We ran r2SCAN on TiSnO4 (P2/c) and found that its density is 5.79 g/cm³, its energy above competing phases is 21 meV/atom and its cohesive energy is 5.80 eV/atom. When Os1 P1 S1 (P21/c, no. 14) is calculated with r2SCAN, the density is 9.23 g/cm³ and the cohesive energy is 5.39 eV/atom. When Os1 P1 S1 (P21/c) is measured, the density is 9.24 g/cm³ (arsenopyrite type, 298 K, X-ray density).